## Zn3Cd3SnGe5As12 in P1
GGA-PBEsol results
V/N: 24 A^3/atom